First-principles data

With DD-PBE0, we obtain for a Ga dopant on a B site (Ga_B) in rhombohedral Ba2MgB2O6 in R-3m (on 1 of 8 sublattice sites) a calculated width of the largest electronic gap close to EF of 7.024 eV and a calculated gap between the highest occupied and lowest unoccupied levels of 7.024 eV.
Calculations on a neutral N vacancy (V_N) in monoclinic NiN2S2 in C2/m (35 atoms/cell) with HSE06 (remark: doubtful) yield a calculated width of the largest electronic gap close to EF of 0.506 eV, a cell spin magnetic moment of 0.000 μ_B and a largest single-site spin moment (m_max) of 0.001 μ_B.
With HSE06, we obtain for a neutral Cd vacancy (V_Cd) (next to 4 S) in tetragonal Cd5S2Se3 in I-4m2 (30 atoms/cell) a calculated width of the largest electronic gap close to EF of 1.782 eV and a calculated gap between the highest occupied and lowest unoccupied levels of 0.000 eV.
With HSE06, we obtain for a two-dimensional crystal of HfPtS3Se a calculated width of the largest electronic gap close to EF of 1.658 eV and a calculated gap between the highest occupied and lowest unoccupied levels of 1.658 eV.
Calculations on a neutral Li interstitial in LiTlCl4 in C2/m (36-atom cell) with TASK yield a calculated width of the largest electronic gap close to EF of 2.011 eV and a calculated gap between the highest occupied and lowest unoccupied levels of 0.000 eV.
Calculations on a Se dopant on a S site (Se_S) (site 1 of 2) in monoclinic Mg5MnS6 in C2/m (16.7% Se doping) with HISS yield a calculated width of the largest electronic gap close to EF of 3.660 eV, a calculated gap between the highest occupied and lowest unoccupied levels of 3.660 eV, a cell spin magnetic moment of 5 μ_B and a largest single-site spin moment (m_max) of 4.609 μ_B.
With HSE06, we obtain for the neutral O interstitial (O_i) in rhombohedral potassium chromium disulfide in R3m (28 atoms/cell) a calculated width of the largest electronic gap close to EF of 2.469 eV, a calculated gap between the highest occupied and lowest unoccupied levels of 2.469 eV, a cell spin magnetic moment of 21 μ_B and a largest single-site spin moment (m_max) of 3.037 μ_B.
Calculations on B6P5Sb in Cm with DD-r2SCANH yield a calculated width of the largest electronic gap close to EF of 1.198 eV and a calculated gap between the highest occupied and lowest unoccupied levels of 1.198 eV.